Task: estimate the r²SCAN+rVV10//rev-vdW-DF2 result for TiF4 adsorbed on Al-terminated γ-TiAl(110) precovered with 17.5 F per nm² (1.37 nm² cell) (remark: the same calculation in rev-vdW-DF2 missed its lab check on clean surfaces; the surface itself rearranges; the layer rearranges into a lower form than its reference; an adsorbed state may be short-lived; the layer has a lower arrangement that the search missed; the search may have missed a lower arrangement of the layer; may include a further rebuilding of the surface; the slab's lower magnetic state isn't used).
Answer: surface binding energy of the adsorbate, Eb (negative if bound) -0.44 eV

Task: estimate the RPBE//rev-vdW-DF2 result for IrH(PF3)4 on the (111) surface of iridium precovered with 5.6 NH species per nm² (1.61 nm² cell) (remark: the same calculation in rev-vdW-DF2 missed its lab check on clean surfaces; the layer has a lower arrangement that the search missed; the search may have missed a lower arrangement of the layer).
Answer: surface binding energy of the adsorbate, Eb (negative if bound) 0.31 eV

Task: estimate the r²SCAN+rVV10 result for acetylacetone (enol) adsorbed on fluorinated bixbyite Y2O3(111), with 9.3 F per nm² (coverage 0.52 per nm², intact) (remark: not checked against measurements; one of several forms of this termination; at best metastable, as a reacted form is lower in r2SCAN+rVV10).
Answer: adsorption energy, negative when adsorption is favourable -1.31 eV

Q: What does optB88-vdW//rev-vdW-DF2 give for MoO2Cl2 adsorbed on Mo(321) precovered with 12.6 NH per nm² (1.11 nm² cell) (remark: the same calculation in rev-vdW-DF2 missed its lab check on clean surfaces; a bond is so stretched that an adsorbate may be little more than its pieces; it may split as it lands)?
A: The surface binding energy of the adsorbate, Eb (negative if bound) is -3.51 eV.

Q: What does optB88-vdW//rev-vdW-DF2 give for the C(CH3)(SiCl3)CHCHCHCH ring adsorbed on the silicon-terminated (210) face of HfSi (axes ordered b < c < a) (remark: the same calculation in rev-vdW-DF2 missed its lab check)?
A: The surface binding energy of the adsorbate, Eb (negative if bound) is -1.21 eV and the E_f (vs. CH4(g), SiH4(g), HCl(g), H2(g)) is 2.69 eV.

Task: estimate the ωB97M-V//r²SCAN+rVV10 result for MeOH adsorbed on bare α-Al2O3(1-102) (coverage 0.82 per nm², intact).
Answer: adsorption energy, negative when adsorption is favourable -1.76 eV

Q: What does RPBE//rev-vdW-DF2 give for (CH3)2NNH2 on the (0001) surface of ruthenium precovered with 2.9 CH2CHCH2 species per nm² (1.02 nm² cell) (remark: the same calculation in rev-vdW-DF2 missed its lab check on clean surfaces)?
A: The surface binding energy of the adsorbate, Eb (negative if bound) is 0.57 eV and the E_ads − E_ads(clean surface), positive if weaker is 1.06 eV.

Task: estimate the RPBE//rev-vdW-DF2 result for SiBr3CH3 adsorbed at the Si-terminated ZrSi2(021) surface, indexed with c < a < b (remark: the same calculation in rev-vdW-DF2 missed its lab check).
Answer: surface binding energy of the adsorbate, Eb (negative if bound) 0.35 eV and E_f (vs. CH4(g), SiH4(g), HBr(g), H2(g)) -1.52 eV

Q: What does HSE06-D3//r²SCAN+rVV10 give for adsorbed ruthenocene on an adsorbate-free InAs(110) surface (coverage 0.64 per nm², intact) (remark: the same calculation in r2SCAN+rVV10 missed its lab check)?
A: The adsorption energy, negative when adsorption is favourable is -0.90 eV.

Q: What does rev-vdW-DF2 give for CH2CCH2 adsorbed on Si-terminated IrSi(011) (axes b < a < c) precovered with 16.5 Si per nm² (1.57 nm² cell) (remark: this method missed its lab check on clean surfaces; the surface itself rearranges)?
A: The surface binding energy of the adsorbate, Eb (negative if bound) is -2.58 eV and the E_ads − E_ads(clean surface), positive if weaker is -0.68 eV.

Q: What does r²SCAN+rVV10//rev-vdW-DF2 give for HiPr-amd adsorbed on Al/Cu-terminated η2-CuAl(001) (axes b < c < a) (HiPr-amd: N,N'-diisopropylacetamidine) (remark: the same calculation in rev-vdW-DF2 missed its lab check)?
A: The surface binding energy of the adsorbate, Eb (negative if bound) is -2.04 eV and the E_form (ref. CH4(g), NH3(g), H2(g)) is 5.56 eV.

Task: estimate the RPBE-D3//r²SCAN+rVV10 result for Ti(OiPr)4 adsorbed on Ge(100)-(2×1), with one OH and one H on each dimer, and every OH on the same side of the row (coverage 0.39 per nm², intact) (remark: not checked against measurements; at best metastable, as a reacted form is lower in r2SCAN+rVV10).
Answer: adsorption energy, negative when adsorption is favourable -0.97 eV

Task: estimate the HSE06-D3//r²SCAN+rVV10 result for EtSH adsorbed on GaN(10-10), with one NH2 on each top Ga and one H on each top N (coverage 1.01 per nm², intact) (remark: not checked against measurements).
Answer: adsorption energy, negative when adsorption is favourable -0.55 eV

Task: estimate the r²SCAN+rVV10//rev-vdW-DF2 result for EtCpH(ads) on Rh(100) (EtCpH: 1-ethylcyclopentadiene) (remark: the same calculation in rev-vdW-DF2 missed its lab check).
Answer: surface binding energy of the adsorbate, Eb (negative if bound) -3.09 eV and reaction energy of formation from gaseous CH4 and gaseous H2 4.93 eV

Task: estimate the rev-vdW-DF2 result for Al(CH3)2Cl adsorbed on Al-terminated Al3Ta(110) precovered with 7.2 Br per nm² (1.4 nm² cell) (remark: this method missed its lab check on clean surfaces; the surface itself rearranges; the layer rearranges into a lower form than its reference; may include a further rebuilding of the surface).
Answer: surface binding energy of the adsorbate, Eb (negative if bound) -0.56 eV

Task: estimate the rev-vdW-DF2//r²SCAN+rVV10 result for CO adsorbate on MgO(111) hydroxylated to 13.1 bridging OH per nm² (coverage 1.09 per nm², intact) (remark: not checked against measurements).
Answer: adsorption energy, negative when adsorption is favourable -0.11 eV

Q: What does RPBE//rev-vdW-DF2 give for Ni(iPr-dad)2 adsorbed on Ni/Si-terminated NiSi(111) precovered with 0.6 iPr-dad per nm² (1.54 nm² cell, iPr-dad: 1,4-diisopropyl-1,4-diazabutadiene) (remark: the same calculation in rev-vdW-DF2 missed its lab check on clean surfaces; the layer rearranges into a higher form than its reference, and a lower one may exist)?
A: The surface binding energy of the adsorbate, Eb (negative if bound) is 2.07 eV and the E_ads − E_ads(clean surface), positive if weaker is 1.18 eV.

Task: estimate the HSE06-D3//r²SCAN+rVV10 result for SiH2I2 adsorbed on monolayer WS2 (freestanding) (coverage 0.72 per nm², intact) (remark: not checked against measurements).
Answer: adsorption energy, negative when adsorption is favourable -0.82 eV

Task: estimate the ωB97M-V//r²SCAN+rVV10 result for PH3 adsorbed on α-quartz SiO2(10-10) with 7.6 vicinal silanols per nm² (coverage 0.76 per nm², intact) (remark: the same calculation in r2SCAN+rVV10 missed its lab check).
Answer: adsorption energy, negative when adsorption is favourable -0.30 eV

Q: What does rev-vdW-DF2 give for atomic I adsorbed on Al-terminated D023-ZrAl3(110) (remark: this method missed its lab check)?
A: The surface binding energy of the adsorbate, Eb (negative if bound) is -3.10 eV and the reaction energy of formation from gaseous HI and gaseous H2 is -1.98 eV.

Q: What does optB88-vdW//rev-vdW-DF2 give for PtF6 adsorbed on Si-terminated PtSi(011) (axes b < a < c) precovered with 3.8 CH3 per nm² (1.58 nm² cell) (remark: the same calculation in rev-vdW-DF2 missed its lab check on clean surfaces; an adsorbed state may be short-lived; it may split as it lands)?
A: The surface binding energy of the adsorbate, Eb (negative if bound) is -7.07 eV.

Task: estimate the rev-vdW-DF2 result for Si2Cl6 adsorbed on Si-terminated C54-TiSi2(111) precovered with 3.3 (Cp) per nm² (1.82 nm² cell) (remark: this method missed its lab check on clean surfaces).
Answer: surface binding energy of the adsorbate, Eb (negative if bound) -0.56 eV

Task: estimate the rev-vdW-DF2//r²SCAN+rVV10 result for aniline adsorbed on bare zinc-blende ZnS(110) (coverage 0.82 per nm², intact) (remark: the same calculation in r2SCAN+rVV10 missed its lab check).
Answer: adsorption energy, negative when adsorption is favourable -1.15 eV

Task: estimate the RPBE//rev-vdW-DF2 result for AlCl3 adsorbed on Al-terminated θ-CuAl2(001) precovered with 3.8 (Cp) per nm² (1.83 nm² cell) (remark: the same calculation in rev-vdW-DF2 missed its lab check on clean surfaces; the surface itself rearranges; the search may have missed a lower arrangement of the layer).
Answer: surface binding energy of the adsorbate, Eb (negative if bound) -0.47 eV